{"compound": "Nd6Mg3GeSe14", "space_group": "P3", "method": "DFT (r2SCAN)", "remark": "4f moments left out", "net magnetization [μB/atom]": 0.00}
{"compound": "CuCoO2", "space_group": "P63/mmc", "method": "DFT (r2SCAN)", "modulus of rigidity (G) [GPa]": 78, "Young's modulus of elasticity [GPa]": 207}
{"compound": "KAgCO3", "space_group": "Ibca", "method": "DFT (r2SCAN)", "high-frequency dielectric constant ε∞ (r2SCAN)": 3.27}
{"compound": "LaNi5", "space_group": "P6/mmm", "system": "(30-31) surface", "method": "DFT (LDA)", "surface energy σ [J m⁻²]": 2.15}
{"compound": "perovskite PrCoO3", "space_group": "Pnma", "method": "DFT (r2SCAN)", "calculated density [g/cm³]": 7.56, "measured": "density 7.575 g/cm³ (perovskite, from unit-cell volume)"}
{"compound": "Mg4MnTaN6", "space_group": "Cm", "method": "DFT (r2SCAN)", "bulk elastic modulus [GPa]": 134}
{"compound": "Sr3Al2O5F2", "space_group": "I4/mmm", "method": "hybrid DFT (HSE06)", "calculated band gap [eV]": 5.04}
{"compound": "Cu2InGaS4", "space_group": "I-4", "method": "r2SCAN+rVV10", "modulus of rigidity (G) [GPa]": 32, "Young's modulus of elasticity [GPa]": 84}
{"compound": "MgCd4O5", "space_group": "C2/m", "method": "DFT (r2SCAN)", "formation enthalpy [eV/atom]": -1.56}
{"compound": "MgNi8Zn11Ge4", "space_group": "Cm", "method": "r2SCAN+rVV10", "calculated density [g/cm³]": 7.99, "E_compound − E_competing phases [meV per atom]": 72, "cohesive energy Ec [eV/atom]": 3.34, "DOS at the Fermi level [per eV per atom]": 0.29}
{"compound": "Rb2Pb2O3", "space_group": "I213", "method": "DFT (r2SCAN)", "calculated density [g/cm³]": 6.25, "E_compound − E_competing phases [meV per atom]": -58, "cohesive energy Ec [eV/atom]": 3.63}
{"compound": "Ca3MoO6", "space_group": "R3", "method": "r2SCAN+U", "calculated band gap [eV]": 3.12}
{"compound": "A15 Ta3Sb", "method": "DFT (r2SCAN)", "formation enthalpy [eV/atom]": -0.16}
{"compound": "HgGe10", "space_group": "P6/mmm", "method": "r2SCAN+rVV10", "formation enthalpy [eV/atom]": 0.06}
{"compound": "chalcopyrite CdSiAs2", "space_group": "I-42d", "method": "r2SCAN+rVV10", "volume per atom [Å3/atom]": 23.7}
{"compound": "Sr4Sm4Ga3AlO16", "space_group": "P-1", "system": "against: CdTe", "method": "G0W0@r2SCAN", "remark": "4f levels left out", "calculated G₀W₀ gap [eV]": 6.33}
{"compound": "YPt", "space_group": "P63/mmc", "method": "DFT-PBEsol", "bulk elastic modulus [GPa]": 110}
{"compound": "wurtzite-derived CdGeN2", "method": "r2SCAN+rVV10", "bulk elastic modulus [GPa]": 167}
{"compound": "HgCd3TeSe3", "space_group": "R3m", "method": "r2SCAN+rVV10", "shallow-donor binding energy in the hydrogenic effective-mass approximation [meV]": 4.0, "donor Bohr radius [Å]": 129.2, "total (electronic + ionic) dielectric constant ε0 for screening of a point charge": 13.8}
{"compound": "Lu2Ni2I", "space_group": "P63/mmc", "system": "face: (0 0 1)", "method": "r2SCAN, with faces that a learned potential relaxed and DFT didn't", "E_form of a 5 nm particle from MLFF-relaxed slabs not re-relaxed in DFT [eV/atom]": -0.514}
{"compound": "Ba2BiO2(AsO4)", "space_group": "Cmc21", "method": "DFT (r2SCAN)", "calculated density [g/cm³]": 5.75, "E_compound − E_competing phases [meV per atom]": 45, "cohesive energy Ec [eV/atom]": 4.86}
{"compound": "rock-salt PbTe", "space_group": "Fm-3m", "system": "(100) surface", "method": "DFT (r2SCAN)", "ionization potential (IP) [eV]": 4.76, "measured": "PbTe (Fm-3m): ionisation energy 5 eV (sum of gap and electron affinity)"}
{"compound": "SrO", "space_group": "P63/mmc", "method": "a calculation of effective masses (r2SCAN on HSE06's structure, without spin-orbit coupling)", "splitting between the top two valence bands at the VBM [eV]": 0.29}
{"compound": "TiClF3", "space_group": "I41/a", "method": "a learned potential, on a structure that the potential relaxed and DFT didn't", "MLIP-relaxed volume (no DFT relaxation) [Å3/atom]": 19.60, "energy of formation ΔEf from a machine-learned interatomic potential at the geometry optimized with that potential rather than DFT [eV/atom]": -3.002, "ΔE_MLIP vs. competing phases (MLIP-relaxed, not DFT-relaxed) [meV per atom]": 32}
{"compound": "L10 NiPt(101) slab", "space_group": "P4/mmm", "method": "DFT (r2SCAN)", "remark": "on (101), O next to Ni, H to Pt", "kinetic barrier to dissociative adsorption of H2O gas with the r2SCAN meta-GGA [eV]": 0.32, "Ea(H2O* dissociation, r2SCAN) [eV]": 0.83, "r2SCAN transition-state energy for H2O dissociation [eV]": 0.32}
{"compound": "LiMgZnGaTe4", "space_group": "I-4", "method": "HSE06+D3", "calculated band gap [eV]": 2.47}
{"compound": "Cs2Ag", "space_group": "P42/mnm", "method": "DFT (r2SCAN)", "calculated band gap [eV]": 0.00}
{"compound": "AgCu9Be5Si5Te20(310) slab", "space_group": "I-4", "method": "r2SCAN+rVV10", "remark": "may be polar", "surface energy σ [J m⁻²]": 0.55}
{"compound": "Mn2FeN3(0001) slab", "space_group": "P-3m1", "method": "DFT (r2SCAN)", "surface energy σ [J m⁻²]": 1.48}
{"compound": "BiHf15Ti7IrO48", "space_group": "Cmm2", "method": "r2SCANh", "calculated density [g/cm³]": 8.16}
{"compound": "NiFeTi3Mo17S39(001) slab", "space_group": "P1", "method": "DFT (r2SCAN)", "remark": "on the Fe side of (001), O next to Fe, H to Mo and Ti", "r2SCAN energy of H2O fragments coadsorbed on neighboring sites [eV]": -0.99}
{"compound": "OsGe2", "space_group": "Cmce", "method": "r2SCAN+rVV10", "calculated density [g/cm³]": 11.73, "E_compound − E_competing phases [meV per atom]": 104, "cohesive energy Ec [eV/atom]": 5.54, "DOS at the Fermi level [per eV per atom]": 0.07, "measured": "OsGe2 (monoclinic, C2/m): density 11.9 g/cm³ (X-ray density)"}